Simulation summary

[PBEsol on r2SCAN+rVV10 geometries] slab model of the orthorhombic Pca21 Hf0.5Zr0.5O2 (011) surface (free-standing, 8 cation layers), polar c axis, layer-by-layer Hf/Zr ordering, coverage of 4 H2O on each face with 1 H⁺ relocated from the positive to the negative face, both per 37 Å² (remark: not checked against measurements): specific surface energy (mean of both faces, relative to the crystal and free H2O at 0 K) = -0.58 J m-2, E_form from bulk monoclinic P21/c and free molecular H2O at 0 K = -115.0 meV per cation, relative energy of the parent bulk polymorph, referenced to bulk monoclinic P21/c = 55.2 meV per cation
[HSE06 on r2SCAN+rVV10 geometries] slab model of the monoclinic HfO2 (001) surface (P21/c, free-standing, 4 cation layers), H2O adsorbed on both faces, 2 per 26 Å² on each (remark: the same calculation in r2SCAN+rVV10 missed its lab check): specific surface energy (mean of both faces, relative to the crystal and free H2O at 0 K) = 0.03 J m-2, average adsorption energy E_ads per H2O molecule, referenced to the clean slab (negative if favourable) = -1.279 eV
[LDA on r2SCAN+rVV10 geometries] slab model of the monoclinic ZrO2 (011) surface (P21/c, free-standing, 8 cation layers), 2 F in place of one O, substitution density 2 per 38 Å² on each surface (remark: not checked against measurements): specific surface energy (mean of both faces, relative to the crystal and free HF and H2O at 0 K) = -0.43 J m-2, excess energy over the bulk monoclinic (P21/c) polymorph and free HF and H2O molecules at 0 K = -127.4 meV per cation, total-energy change per oxygen atom of the bare film replaced by 2 F, with uptake of HF and release of H2O (exothermic if negative) = -2.509 eV, abs. face-to-face vacuum-level offset = 0.01 eV